(CH3)3CNH2* → CH3C(CH2)(CH3)NH2* + H* on Ru(0001) with 1.9 chd per nm², 1.59 nm² cell, chd: 1,3-cyclohexadiene by optB88-vdW//rev-vdW-DF2 (remark: the same calculation in rev-vdW-DF2 missed its lab check on clean surfaces' barriers) => activation barrier from the adsorbed reactant 0.78 eV